Calculated properties

Task: estimate the r2SCAN+D3(BJ) result for a sheet of WMoSe2Te2 (Pmn21) (3 layers).
Answer: cleavage energy Ecl 0.5 J/m2

Task: estimate the DFT (PBEsol) result for Tl4KCs3O4 (No. 1).
Answer: speed of sound (shear waves, polycrystal) 1.266 km/s and Debye characteristic temperature from elastic data 140.2 K

Task: estimate the DFT (PBE) result for AlInSc2N4 (010) (No. 12) (4.8 Å thick).
Answer: specific surface energy 2.2 J/m2

Task: estimate the DFT (PBEsol) result for a freestanding sheet of RhAsI (No. 156) (1L).
Answer: computed band gap 0.0 eV